Calculated properties

Crystal; Symmetry; Case; Functional; Remark; Result
amorphous In-Ga-Zn oxide (In:Ga:Zn = 1:4:1); -; "O atom (of a hydroxyl; neighbours Ga at 1.95 Å (which has 4 O), Zn at 2.23 Å (5 O), In at 2.42 Å (5 O); H at 0.984 Å; 0.98 Å from the defect) at an O vacancy holding two H (charge +2; as one H on metal and a hydroxyl; the missing O was bonded to 1 In, 1 Ga and 1 Zn; nearest metals Ga at 2.0 Å, In at 2.2 Å, Zn at 2.2 Å, Ga at 3.2 Å and Ga at 3.8 Å)"; LAK ΔSCF on r²SCAN geometries; "a learned potential made the glass; without the cell's charged background, about 0.2 eV higher per unit of positive charge"; O 1s core-level shift (CLS) from the mean O binding energy in the pristine film 1.58 eV
amorphous In-Ga-Zn oxide (In:Ga:Zn = 2:1:1); -; "O atom (of a hydroxyl; neighbours Ga at 1.89 Å (which has 4 O), Zn at 2.17 Å (5 O), In at 2.19 Å (5 O); H at 1.012 Å; 1.01 Å from the defect) at interstitial H (charge +1; as a hydroxyl; nearest metals Ga at 2.5 Å, In at 2.6 Å, In at 2.6 Å, Zn at 2.8 Å and In at 2.9 Å), 1 eV broadening, energy scale calibrated to ZnO's measured peak"; LAK with a full core hole on r²SCAN geometries; "not checked against measurements; a learned potential made the glass"; "O K-edge XANES peak height (absolute cross section, peak 1 of 2) 0.86 Mb; O K-edge absorption cross section at the 2nd of 2 peaks 1.33 Mb"
a 6-atom In cluster on monolayer MoSe2; -; lowest heaped or upright form; r²SCAN+rVV10; -; "shortest In-In bond length in the cluster 2.89 Å; minimum distance to surface Se atoms 2.99 Å; Bader net charge on the supported cluster (positive = electron-deficient) 0.62 e; net Hirshfeld spin moment of the cluster 0.0 μB; E_adh, frozen free-cluster reference (positive = bound) 1.63 eV"
ferroelectric LiNbO3; R3c, #161; Cu_Nb defect; r²SCAN with HSE06 band edges; "such peaks were too low in GaN; this method missed its lab check on levels"; PL peak position for radiative hole capture by the -3 charge state 1.94 eV